Crystal, Case, Method, C–F nearest-neighbour bond length for charge +5 [Å], off-centre displacement of the C atom at charge +5 [Å], C–F nearest-neighbour bond length for charge +3 [Å], off-centre displacement of the C atom at charge +3 [Å], C–F nearest-neighbour bond length for charge +2 [Å], off-centre displacement of the C atom at charge +2 [Å]
alpha-calcium fluoride, point defect C_F, HSE, 1.31, 1.87, 1.41, 0.42, 1.44, 0.35